First-principles data

- H-terminated Si(111) (one H per surface Si atom), etch step (*Si)GeF3 → *SiF + GeF2(g) (GeF2 leaving), in-plane cell area of 1.15 nm²: HSE06-D3(BJ)//r²SCAN+rVV10 (remark: its k-points omit Γ, so the gap may be too wide) calculated band gap of the thin slab before the reaction step, including surface states 1.85 eV, E_HOMO (slab, before reaction, vs. vacuum) -6.23 eV, E_LUMO (slab, before reaction, vs. vacuum) -4.38 eV
- OH-terminated SiO2(101) (α-cristobalite, single silanols, 4.9 OH nm⁻²), etch step (*O)2SiF2 + MeOH(g) → (*O)SiF2(OCH3) + *OH (MeOH breaking the Si-O back bond; once the site has reacted with 1 HF), in-plane cell area of 1.63 nm²: HSE06-D3(BJ)//r²SCAN+rVV10 calculated band gap of the thin slab before the reaction step, including surface states 7.72 eV, E_HOMO (slab, before reaction, vs. vacuum) -9.16 eV, E_LUMO (slab, before reaction, vs. vacuum) -1.44 eV, calculated thin-slab band gap including surface states at the transition state 7.66 eV, calculated band gap of the thin slab with adsorbed products, including surface states 7.55 eV
- β-Si3N4(0001) with 6.0 NH2 and 6.0 NH per nm², etch step (*N)2(*NH)Si(OH) + HCOOH(g) → (*N)(*NH)Si(OCHO)(OH) + *NH (HCOOH breaking the Si-N back bond (to *N)), 1.50 nm² cell: HSE06-D3(BJ)//r²SCAN+rVV10 calculated band gap of the thin slab before the reaction step, including surface states 4.39 eV, E_HOMO (slab, before reaction, vs. vacuum) -5.08 eV, E_LUMO (slab, before reaction, vs. vacuum) -0.69 eV, calculated band gap of the thin slab with adsorbed products, including surface states 4.44 eV